Simulation summary

According to PBE, CeCuOSe (P4/nmm, No. 129) has a largest atomic moment of 0.85 μB, a magnetisation of 0.17 T, a size of the spin polarisation at Fermi level of 100 % and a lead of parallel spins over the best other order of 16 meV per magnetic atom.
According to r2SCAN+rVV10, RbMoRe2As3 (P21/m, No. 11) has an energy of formation of -0.3 eV/atom.
At the PBE level, LiCo2Ge (Fm-3m, No. 225) shows an energy of formation of -0.2 eV/atom.
At the optB86b-vdW level, Rb3I2 (R-3m, No. 166) shows a depth of a free layer's highest filled level below the vacuum's of 2.67 eV, a step in the vacuum level across a free layer of 0.00 eV, a computed excess of a free layer's band gap over the crystal's of 0.00 eV, a net moment of a free layer of 0 μB per nm² and an exfoliation energy of 20.8 meV/Å².
At the r2SCAN+U+rVV10 level, Rb2WBr6 (P4/mnc, No. 128) shows a largest altermagnetic splitting of 0.04 eV and a lead of the best altermagnetic order over the best other of 2.0 meV per magnetic atom.
According to r2SCAN+U+rVV10, RbFeCl4 (Cmcm) has an energy of formation of -1.4 eV/atom.
At the r2SCAN level, SrPa2O6 (P63/mmc) shows a density of 8.35 g/cm³ and a cohesive energy of 7.29 eV/atom.
At the r2SCAN level, YbHf2Ta3Ge3 (I4/mmm, No. 139) (remark: the magnetic order is undecided) shows a net moment of 0.0 μB/atom.